Relaxed structures from a DFT study of Cl substituting for Mo at the coincidence interface of tetragonal MoSi2(110) with N-terminated WC-type TaN(0001)

They can include metastable forms and reference structures, such as a clean host or a free molecule. Learned potentials proposed many of the starting structures, and made any amorphous part.

A slab (ClMo25N36Si52Ta27), relaxed in r2SCAN with the first 30 atoms held:
141
Lattice="9.0347 0 0 4.4959 7.8367 0 0 0 36.56" pbc="T T F"
Ta 1.524 0.861 13.285
Ta 4.496 0.863 13.322
Ta 2.999 3.505 13.303
Ta 4.472 6.081 13.3
Ta 7.511 6.122 13.287
Ta 10.539 6.083 13.31
Ta 7.519 0.87 13.385
Ta 6.007 3.479 13.376
Ta 9.02 3.482 13.363
N 9.16 1.657 14.522
N 10.509 4.342 14.503
N 4.483 4.357 14.505
N 7.504 4.51 14.52
N 12.018 6.946 14.511
N 2.969 1.717 14.634
N 5.902 1.678 14.597
N 5.995 6.963 14.581
N 8.972 6.95 14.637
Si 9.589 1.343 16.235
Si 7.448 5.036 16.233
Si 5.285 6.551 16.226
Mo 7.471 7.817 16.174
Si 5.327 1.342 16.294
Si 2.987 2.552 16.283
Si 9.707 6.548 16.286
Mo 5.165 3.935 16.488
Mo 9.79 3.927 16.455
Mo 11.992 7.749 16.491
Si 11.974 5.192 16.64
Si 7.537 2.621 16.73
N 6.027 1.749 6.52
N 9.043 1.748 6.514
N 3.018 1.75 6.503
N 4.517 4.361 6.507
N 7.527 4.364 6.513
N 10.538 4.361 6.506
N 6.013 6.973 6.497
N 9.027 6.974 6.504
N 12.038 6.976 6.509
Ta 1.507 0.871 7.495
Ta 4.515 0.873 7.505
Ta 7.528 0.877 7.516
Ta 3.004 3.484 7.493
Ta 6.018 3.485 7.514
Ta 9.023 3.484 7.51
Ta 4.505 6.1 7.492
Ta 7.513 6.101 7.496
Ta 10.524 6.1 7.495
N 3.004 1.74 9.08
N 6.017 1.742 9.1
N 9.018 1.742 9.092
N 4.506 4.349 9.082
N 7.51 4.347 9.091
N 10.519 4.351 9.08
N 5.998 6.965 9.075
N 9.011 6.968 9.081
N 12.021 6.973 9.084
Ta 1.5 0.871 10.449
Ta 2.999 3.482 10.449
Ta 4.496 6.095 10.448
Ta 7.509 6.096 10.45
Ta 4.512 0.871 10.463
Ta 7.522 0.872 10.477
Ta 6.011 3.482 10.474
Ta 9.019 3.482 10.466
Ta 10.52 6.096 10.451
N 5.99 6.96 11.848
N 6.012 1.74 11.904
N 9.031 1.742 11.881
N 3.007 1.754 11.862
N 4.5 4.353 11.856
N 7.516 4.359 11.879
N 10.523 4.353 11.856
N 9.024 6.963 11.864
N 12.022 6.965 11.859
Si 6.377 7.182 18.542
Si 4.074 0.616 18.606
Mo 1.848 1.938 18.634
Mo 8.608 5.863 18.634
Si 8.632 0.599 18.666
Mo 6.339 1.928 18.709
Si 4.108 3.24 18.666
Si 10.847 4.539 18.711
Si 6.326 4.577 18.666
Mo 4.102 5.865 18.714
Si 10.862 7.176 18.666
Si 8.643 3.263 18.769
Si 5.233 1.287 20.943
Si 9.771 1.288 20.914
Si 2.956 2.578 20.908
Si 7.465 2.581 20.947
Mo 5.228 3.894 20.942
Mo 9.745 3.9 20.94
Si 7.49 5.221 20.92
Si 12.021 5.218 20.929
Si 5.215 6.508 20.927
Si 9.713 6.504 20.909
Mo 7.473 7.817 20.915
Mo 11.986 7.821 20.938
Si 4.09 0.625 23.185
Si 8.615 0.629 23.177
Mo 1.839 1.945 23.189
Mo 6.358 1.939 23.198
Si 8.62 3.248 23.19
Si 4.111 3.252 23.197
Si 6.343 4.545 23.205
Si 10.862 4.543 23.202
Mo 8.61 5.848 23.196
Mo 4.093 5.86 23.19
Si 6.359 7.168 23.186
Si 10.871 7.17 23.188
Si 9.748 1.28 25.441
Si 12.022 5.218 25.447
Mo 7.474 7.812 25.426
Mo 11.983 7.829 25.437
Si 5.235 1.297 25.478
Si 2.96 2.576 25.468
Si 7.473 2.598 25.466
Mo 5.226 3.908 25.47
Mo 9.736 3.899 25.474
Si 7.488 5.207 25.492
Si 5.219 6.516 25.458
Si 9.712 6.508 25.452
Mo 1.851 1.885 27.631
Si 10.881 4.469 27.597
Si 10.83 7.236 27.621
Si 4.05 0.589 27.732
Si 8.644 0.582 27.706
Mo 6.365 1.945 27.669
Mo 4.067 5.835 27.654
Mo 8.654 5.864 27.697
Si 6.382 7.133 27.691
Si 4.146 3.136 27.759
Si 8.603 3.148 27.797
Si 6.344 4.581 27.787
Mo 11.193 5.91 29.612
Si 6.267 0.54 29.732
Si 2.481 3.244 29.657
Si 9.231 4.433 29.746
Si 4.566 4.414 29.813
Cl 12.372 7.52 31.178

A slab (ClMo25N36Si52Ta27), relaxed in r2SCAN with the first 30 atoms held:
141
Lattice="9.0347 0 0 4.4959 7.8367 0 0 0 36.56" pbc="T T F"
Ta 1.524 0.861 13.285
Ta 4.496 0.863 13.322
Ta 2.999 3.505 13.303
Ta 4.472 6.081 13.3
Ta 7.511 6.122 13.287
Ta 10.539 6.083 13.31
Ta 7.519 0.87 13.385
Ta 6.007 3.479 13.376
Ta 9.02 3.482 13.363
N 9.16 1.657 14.522
N 10.509 4.342 14.503
N 4.483 4.357 14.505
N 7.504 4.51 14.52
N 12.018 6.946 14.511
N 2.969 1.717 14.634
N 5.902 1.678 14.597
N 5.995 6.963 14.581
N 8.972 6.95 14.637
Si 9.589 1.343 16.235
Si 7.448 5.036 16.233
Si 5.285 6.551 16.226
Mo 7.471 7.817 16.174
Si 5.327 1.342 16.294
Si 2.987 2.552 16.283
Si 9.707 6.548 16.286
Mo 5.165 3.935 16.488
Mo 9.79 3.927 16.455
Mo 11.992 7.749 16.491
Si 11.974 5.192 16.64
Si 7.537 2.621 16.73
Cl 12.033 6.979 4.692
N 12.029 6.971 6.409
N 3.01 1.741 6.475
N 6.01 1.688 6.516
N 9.046 1.689 6.509
N 4.459 4.371 6.502
N 7.52 4.354 6.531
N 10.583 4.369 6.501
N 5.966 7 6.494
N 9.061 7.003 6.501
Ta 1.529 0.88 7.479
Ta 4.489 0.881 7.492
Ta 7.528 0.954 7.545
Ta 3.003 3.454 7.479
Ta 6.028 3.487 7.53
Ta 9.008 3.489 7.528
Ta 4.571 6.055 7.524
Ta 7.512 6.082 7.514
Ta 10.454 6.053 7.527
N 12.023 6.968 8.98
N 3.005 1.74 9.082
N 6.03 1.762 9.107
N 9.005 1.763 9.1
N 7.511 4.348 9.116
N 4.53 4.351 9.088
N 10.496 4.353 9.087
N 6.009 6.943 9.082
N 9.002 6.947 9.087
Ta 1.496 0.869 10.444
Ta 2.999 3.486 10.444
Ta 4.495 6.095 10.442
Ta 10.52 6.097 10.445
Ta 4.515 0.869 10.459
Ta 7.522 0.873 10.471
Ta 6.013 3.483 10.483
Ta 9.017 3.483 10.476
Ta 7.509 6.093 10.459
N 5.987 6.961 11.848
N 6.014 1.737 11.904
N 9.029 1.738 11.881
N 3.006 1.754 11.858
N 4.497 4.357 11.855
N 7.515 4.358 11.886
N 10.526 4.357 11.855
N 9.028 6.963 11.864
N 12.022 6.964 11.853
Si 6.377 7.182 18.544
Si 4.074 0.616 18.607
Mo 1.848 1.938 18.632
Mo 8.608 5.863 18.633
Si 8.632 0.599 18.666
Mo 6.339 1.928 18.708
Si 4.108 3.24 18.666
Si 10.847 4.539 18.711
Si 6.326 4.578 18.666
Mo 4.102 5.865 18.713
Si 10.862 7.176 18.666
Si 8.643 3.263 18.77
Si 5.233 1.287 20.944
Si 9.771 1.288 20.916
Si 2.955 2.579 20.906
Si 7.465 2.582 20.948
Mo 5.228 3.895 20.942
Mo 9.744 3.901 20.939
Si 7.489 5.221 20.92
Si 12.02 5.218 20.929
Si 5.214 6.508 20.929
Si 9.713 6.504 20.91
Mo 7.472 7.817 20.913
Mo 11.986 7.822 20.937
Si 4.09 0.628 23.184
Si 8.611 0.629 23.179
Mo 1.84 1.946 23.186
Mo 6.359 1.938 23.2
Si 8.62 3.25 23.192
Si 4.11 3.253 23.194
Si 6.342 4.543 23.212
Si 10.866 4.545 23.204
Mo 8.611 5.849 23.191
Mo 4.093 5.863 23.191
Si 6.358 7.168 23.186
Si 10.873 7.171 23.19
Si 9.748 1.284 25.424
Si 9.713 6.508 25.435
Mo 7.477 7.808 25.421
Si 5.231 1.303 25.481
Si 2.972 2.584 25.469
Si 7.468 2.598 25.474
Mo 5.216 3.918 25.459
Mo 9.736 3.908 25.471
Si 3 5.226 25.468
Si 7.482 5.202 25.492
Si 5.217 6.513 25.464
Mo 11.987 7.819 25.451
Mo 1.856 1.87 27.602
Mo 6.386 1.95 27.65
Si 10.928 4.457 27.575
Si 10.736 7.26 27.63
Si 4.046 0.599 27.738
Si 8.67 0.618 27.713
Si 6.326 4.571 27.747
Mo 4.064 5.87 27.708
Mo 8.647 5.853 27.698
Si 6.395 7.134 27.675
Si 8.615 3.15 27.779
Si 4.172 3.124 27.904
Si 7.131 0.395 29.585
Si 2.187 3.22 29.634
Mo 11 5.79 29.587
Si 8.941 4.429 29.781
Si 4.216 4.469 29.911

A slab (ClMo25N36Si52Ta27), relaxed in r2SCAN with the first 30 atoms held:
141
Lattice="9.0347 0 0 4.4959 7.8367 0 0 0 36.56" pbc="T T F"
Ta 1.524 0.861 13.285
Ta 4.496 0.863 13.322
Ta 2.999 3.505 13.303
Ta 4.472 6.081 13.3
Ta 7.511 6.122 13.287
Ta 10.539 6.083 13.31
Ta 7.519 0.87 13.385
Ta 6.007 3.479 13.376
Ta 9.02 3.482 13.363
N 9.16 1.657 14.522
N 10.509 4.342 14.503
N 4.483 4.357 14.505
N 7.504 4.51 14.52
N 12.018 6.946 14.511
N 2.969 1.717 14.634
N 5.902 1.678 14.597
N 5.995 6.963 14.581
N 8.972 6.95 14.637
Si 9.589 1.343 16.235
Si 7.448 5.036 16.233
Si 5.285 6.551 16.226
Mo 7.471 7.817 16.174
Si 5.327 1.342 16.294
Si 2.987 2.552 16.283
Si 9.707 6.548 16.286
Mo 5.165 3.935 16.488
Mo 9.79 3.927 16.455
Mo 11.992 7.749 16.491
Si 11.974 5.192 16.64
Si 7.537 2.621 16.73
N 6.027 1.749 6.52
N 9.043 1.748 6.514
N 3.018 1.75 6.503
N 4.517 4.361 6.507
N 7.527 4.364 6.513
N 10.538 4.361 6.506
N 6.013 6.973 6.497
N 9.027 6.974 6.504
N 12.038 6.976 6.509
Ta 1.507 0.871 7.495
Ta 4.515 0.873 7.505
Ta 7.528 0.877 7.516
Ta 3.004 3.484 7.493
Ta 6.018 3.485 7.514
Ta 9.023 3.484 7.51
Ta 4.505 6.1 7.492
Ta 7.513 6.101 7.496
Ta 10.524 6.1 7.495
N 3.004 1.74 9.08
N 6.017 1.742 9.1
N 9.018 1.742 9.092
N 4.506 4.349 9.082
N 7.51 4.347 9.091
N 10.519 4.351 9.08
N 5.998 6.965 9.075
N 9.011 6.968 9.081
N 12.021 6.973 9.084
Ta 1.5 0.871 10.449
Ta 2.999 3.482 10.449
Ta 4.496 6.095 10.448
Ta 7.509 6.096 10.45
Ta 4.512 0.871 10.463
Ta 7.522 0.872 10.477
Ta 6.011 3.482 10.474
Ta 9.019 3.482 10.466
Ta 10.52 6.096 10.451
N 5.99 6.96 11.848
N 6.012 1.74 11.904
N 9.031 1.742 11.881
N 3.007 1.754 11.862
N 4.5 4.353 11.856
N 7.516 4.359 11.879
N 10.523 4.353 11.855
N 9.024 6.963 11.864
N 12.022 6.965 11.859
Si 6.377 7.182 18.544
Si 4.073 0.616 18.605
Mo 1.847 1.939 18.634
Mo 8.609 5.862 18.633
Si 8.632 0.599 18.664
Mo 6.339 1.928 18.71
Si 4.108 3.24 18.665
Si 10.848 4.539 18.71
Si 6.327 4.577 18.664
Mo 4.103 5.866 18.714
Si 10.863 7.177 18.666
Si 8.643 3.262 18.767
Si 5.229 1.285 20.944
Si 9.77 1.286 20.918
Si 2.955 2.576 20.909
Si 7.464 2.578 20.945
Mo 5.228 3.894 20.94
Mo 9.745 3.901 20.94
Si 7.491 5.223 20.917
Si 12.026 5.22 20.929
Si 5.217 6.511 20.927
Si 9.713 6.505 20.903
Mo 7.472 7.815 20.916
Mo 11.988 7.822 20.939
Si 4.081 0.621 23.207
Si 8.616 0.626 23.2
Mo 1.841 1.939 23.187
Mo 6.352 1.936 23.198
Si 4.108 3.249 23.19
Si 8.623 3.249 23.181
Si 6.343 4.548 23.187
Si 10.869 4.551 23.182
Mo 4.1 5.863 23.197
Mo 8.61 5.857 23.191
Si 6.359 7.173 23.204
Si 10.87 7.17 23.174
Si 7.451 2.582 25.427
Mo 9.752 3.891 25.42
Si 3.007 5.221 25.427
Si 7.497 5.234 25.444
Mo 11.984 7.816 25.442
Si 0.744 1.295 25.483
Si 5.236 1.278 25.485
Si 2.937 2.573 25.455
Mo 5.227 3.893 25.456
Si 5.221 6.5 25.529
Si 9.735 6.521 25.465
Mo 7.467 7.824 25.476
Si 8.548 3.324 27.546
Si 10.869 4.68 27.534
Si 8.552 0.622 27.578
Si 4.126 3.089 27.598
Mo 8.67 5.831 27.63
Mo 1.803 1.975 27.732
Mo 6.371 2.02 27.694
Si 6.362 4.652 27.696
Mo 4.066 5.83 27.734
Si 4.128 0.592 27.792
Si 10.873 7.239 27.832
Si 6.595 7.178 28.04
Si 2.916 3.844 29.492
Si 8.602 2.035 29.57
Si 9.506 4.323 29.637
Mo 4.865 7.579 29.64
Si 5.309 3.713 29.651
Cl 4.472 6.838 31.764

A slab (Mo26N36Si52Ta27), relaxed in r2SCAN with the first 30 atoms held:
141
Lattice="9.0347 0 0 4.4959 7.8367 0 0 0 36.56" pbc="T T F"
Ta 1.524 0.861 13.285
Ta 4.496 0.863 13.322
Ta 2.999 3.505 13.303
Ta 4.472 6.081 13.3
Ta 7.511 6.122 13.287
Ta 10.539 6.083 13.31
Ta 7.519 0.87 13.385
Ta 6.007 3.479 13.376
Ta 9.02 3.482 13.363
N 9.16 1.657 14.522
N 10.509 4.342 14.503
N 4.483 4.357 14.505
N 7.504 4.51 14.52
N 12.018 6.946 14.511
N 2.969 1.717 14.634
N 5.902 1.678 14.597
N 5.995 6.963 14.581
N 8.972 6.95 14.637
Si 9.589 1.343 16.235
Si 7.448 5.036 16.233
Si 5.285 6.551 16.226
Mo 7.471 7.817 16.174
Si 5.327 1.342 16.294
Si 2.987 2.552 16.283
Si 9.707 6.548 16.286
Mo 5.165 3.935 16.488
Mo 9.79 3.927 16.455
Mo 11.992 7.749 16.491
Si 11.974 5.192 16.64
Si 7.537 2.621 16.73
N 6.027 1.749 6.52
N 9.043 1.748 6.514
N 3.018 1.75 6.503
N 4.517 4.361 6.507
N 7.527 4.364 6.513
N 10.538 4.361 6.506
N 6.013 6.973 6.498
N 9.027 6.974 6.504
N 12.038 6.976 6.509
Ta 1.507 0.871 7.495
Ta 4.515 0.873 7.505
Ta 7.528 0.877 7.516
Ta 3.004 3.484 7.493
Ta 6.018 3.485 7.514
Ta 9.023 3.484 7.51
Ta 4.505 6.1 7.492
Ta 7.513 6.101 7.496
Ta 10.524 6.1 7.495
N 3.004 1.74 9.08
N 6.017 1.742 9.1
N 9.018 1.742 9.092
N 4.506 4.349 9.082
N 7.51 4.347 9.091
N 10.519 4.351 9.08
N 5.998 6.965 9.075
N 9.011 6.968 9.081
N 12.021 6.973 9.084
Ta 1.5 0.871 10.449
Ta 2.999 3.482 10.449
Ta 4.496 6.095 10.448
Ta 7.509 6.096 10.45
Ta 4.512 0.871 10.463
Ta 7.522 0.872 10.477
Ta 6.011 3.482 10.474
Ta 9.019 3.482 10.466
Ta 10.52 6.096 10.451
N 5.99 6.96 11.848
N 6.012 1.74 11.904
N 9.031 1.742 11.881
N 3.007 1.754 11.862
N 4.5 4.353 11.856
N 7.516 4.359 11.88
N 10.523 4.353 11.855
N 9.024 6.963 11.864
N 12.022 6.965 11.859
Si 6.377 7.182 18.545
Si 4.074 0.616 18.608
Mo 1.847 1.938 18.631
Mo 8.608 5.863 18.631
Si 8.632 0.599 18.666
Mo 6.338 1.928 18.706
Si 4.108 3.24 18.666
Si 10.848 4.539 18.712
Si 6.327 4.577 18.666
Mo 4.103 5.864 18.713
Si 10.862 7.176 18.667
Si 8.643 3.262 18.769
Si 5.231 1.285 20.944
Si 9.77 1.287 20.92
Si 2.955 2.577 20.909
Si 7.467 2.58 20.946
Mo 5.229 3.892 20.937
Mo 9.745 3.9 20.938
Si 7.491 5.221 20.921
Si 12.021 5.218 20.93
Si 5.216 6.509 20.926
Si 9.714 6.504 20.909
Mo 7.473 7.816 20.913
Mo 11.987 7.822 20.935
Si 4.086 0.625 23.201
Si 8.617 0.626 23.188
Mo 1.841 1.944 23.189
Mo 6.361 1.933 23.193
Si 4.106 3.248 23.185
Si 8.626 3.25 23.193
Si 6.344 4.547 23.195
Si 10.86 4.545 23.203
Mo 4.09 5.864 23.182
Mo 8.61 5.853 23.192
Si 6.359 7.173 23.192
Si 10.868 7.167 23.185
Si 7.468 2.586 25.444
Mo 5.224 3.908 25.416
Si 12.016 5.199 25.427
Mo 11.995 7.794 25.44
Si 5.235 1.303 25.468
Si 9.772 1.289 25.466
Si 2.969 2.586 25.485
Mo 9.738 3.899 25.475
Si 7.486 5.216 25.473
Si 5.231 6.518 25.465
Si 9.717 6.501 25.479
Mo 7.469 7.819 25.458
Mo 6.37 1.977 27.59
Si 10.956 4.53 27.626
Mo 4.115 5.802 27.613
Si 4.062 0.63 27.734
Si 8.582 0.719 27.66
Mo 1.85 1.92 27.703
Si 8.569 3.267 27.746
Si 6.35 4.546 27.669
Mo 8.605 5.858 27.711
Si 10.781 7.318 27.66
Si 4.189 3.227 27.846
Si 6.357 7.12 27.849
Mo 11.098 6.011 29.619
Si 2.349 3.368 29.795
Si 9.086 4.552 29.821
Mo 4.306 7.317 29.751
Si 9.333 2.07 29.956
Si 4.258 4.772 30.073

A slab (ClMo25N36Si52Ta27), relaxed in r2SCAN with the first 30 atoms held:
141
Lattice="9.0347 0 0 4.4959 7.8367 0 0 0 36.56" pbc="T T F"
Ta 1.524 0.861 13.285
Ta 4.496 0.863 13.322
Ta 2.999 3.505 13.303
Ta 4.472 6.081 13.3
Ta 7.511 6.122 13.287
Ta 10.539 6.083 13.31
Ta 7.519 0.87 13.385
Ta 6.007 3.479 13.376
Ta 9.02 3.482 13.363
N 9.16 1.657 14.522
N 10.509 4.342 14.503
N 4.483 4.357 14.505
N 7.504 4.51 14.52
N 12.018 6.946 14.511
N 2.969 1.717 14.634
N 5.902 1.678 14.597
N 5.995 6.963 14.581
N 8.972 6.95 14.637
Si 9.589 1.343 16.235
Si 7.448 5.036 16.233
Si 5.285 6.551 16.226
Mo 7.471 7.817 16.174
Si 5.327 1.342 16.294
Si 2.987 2.552 16.283
Si 9.707 6.548 16.286
Mo 5.165 3.935 16.488
Mo 9.79 3.927 16.455
Mo 11.992 7.749 16.491
Si 11.974 5.192 16.64
Si 7.537 2.621 16.73
Cl 3.007 3.51 3.406
Ta 3.01 3.511 5.684
N 3.018 1.737 6.401
N 4.551 4.382 6.391
N 10.506 4.383 6.396
N 5.984 1.773 6.545
N 9.091 1.777 6.536
N 7.529 4.375 6.55
N 5.948 7.027 6.564
N 9.102 7.031 6.575
N 12.041 6.98 6.559
Ta 1.569 0.902 7.549
Ta 7.536 0.933 7.481
Ta 4.529 6.041 7.529
Ta 10.514 6.04 7.535
Ta 7.518 6.127 7.541
Ta 4.458 0.906 7.558
Ta 6.024 3.543 7.568
Ta 9.023 3.539 7.567
N 3.007 1.611 9.108
N 6.02 1.746 9.103
N 9.015 1.745 9.095
N 7.512 4.347 9.119
N 4.633 4.422 9.101
N 10.397 4.425 9.101
N 6.014 6.957 9.109
N 8.995 6.96 9.118
N 12.02 6.953 9.09
Ta 3 3.484 10.325
Ta 1.506 0.863 10.461
Ta 4.507 0.864 10.475
Ta 7.522 0.868 10.48
Ta 6.014 3.491 10.486
Ta 9.017 3.491 10.479
Ta 4.506 6.093 10.457
Ta 7.509 6.098 10.481
Ta 10.509 6.094 10.462
N 3.006 1.766 11.849
N 4.488 4.35 11.842
N 10.535 4.349 11.844
N 6.017 1.738 11.913
N 9.026 1.739 11.889
N 7.516 4.357 11.895
N 5.989 6.962 11.863
N 9.026 6.965 11.88
N 12.022 6.968 11.869
Si 6.376 7.182 18.544
Si 4.073 0.615 18.607
Mo 1.847 1.938 18.631
Mo 8.607 5.863 18.633
Si 8.631 0.598 18.666
Mo 6.338 1.928 18.708
Si 4.108 3.24 18.666
Si 10.846 4.539 18.711
Si 6.326 4.577 18.666
Mo 4.101 5.864 18.713
Si 10.861 7.176 18.666
Si 8.643 3.263 18.769
Si 5.232 1.286 20.944
Si 9.77 1.287 20.916
Si 2.954 2.578 20.906
Si 7.464 2.581 20.948
Mo 5.227 3.894 20.941
Mo 9.744 3.9 20.939
Si 7.488 5.22 20.92
Si 12.019 5.218 20.929
Si 5.213 6.507 20.93
Si 9.713 6.503 20.91
Mo 7.471 7.816 20.913
Mo 11.985 7.821 20.937
Si 4.089 0.627 23.184
Si 8.609 0.628 23.179
Mo 1.839 1.945 23.186
Mo 6.358 1.936 23.2
Si 8.619 3.248 23.192
Si 4.109 3.251 23.194
Si 6.341 4.542 23.212
Si 10.864 4.544 23.205
Mo 8.61 5.848 23.191
Mo 4.092 5.861 23.191
Si 6.357 7.166 23.186
Si 10.872 7.169 23.19
Si 9.746 1.283 25.424
Si 9.711 6.506 25.435
Mo 7.476 7.806 25.421
Si 5.23 1.301 25.481
Si 2.971 2.583 25.469
Si 7.466 2.596 25.475
Mo 5.214 3.916 25.458
Mo 9.735 3.906 25.471
Si 2.998 5.225 25.468
Si 7.48 5.2 25.492
Si 5.215 6.511 25.464
Mo 11.986 7.818 25.451
Mo 1.855 1.868 27.601
Mo 6.384 1.949 27.65
Si 10.927 4.455 27.575
Si 10.734 7.259 27.631
Si 4.045 0.597 27.739
Si 8.669 0.616 27.713
Si 6.324 4.57 27.747
Mo 4.062 5.869 27.708
Mo 8.646 5.851 27.698
Si 6.394 7.133 27.675
Si 8.614 3.148 27.779
Si 4.171 3.123 27.904
Si 7.134 0.39 29.585
Si 2.187 3.219 29.633
Mo 10.997 5.787 29.587
Si 8.938 4.426 29.78
Si 4.215 4.468 29.912
